DFT results

Q: What does r²SCAN+rVV10 give for Pb5CdBr12 (lead cadmium bromide) in C2/m?
A: The Cd–Br nearest-neighbor distance is 2.80 Å and the Pb–Br nearest-neighbor distance is 3.02 Å.

Task: estimate the r²SCAN+rVV10 result for C17H19NO2S in Cc.
Answer: H–N nearest-neighbor distance 1.06 Å, C–H nearest-neighbor distance 1.08 Å, C–O nearest-neighbor distance 1.26 Å, NN C–C separation 1.34 Å and C–S nearest-neighbor distance 1.73 Å

Task: estimate the r2SCAN result for intermetallic Zr4MnCu in P4/mcc.
Answer: NN Cu–Cu separation 2.58 Å, NN Mn–Mn separation 2.58 Å and Zr–Cu nearest-neighbor distance 2.83 Å

Task: estimate the r2SCAN result for intermetallic YZrAu4 in P4/mmm.
Answer: NN Au–Au separation 2.86 Å, Zr–Au nearest-neighbor distance 2.91 Å and Y–Au nearest-neighbor distance 3.01 Å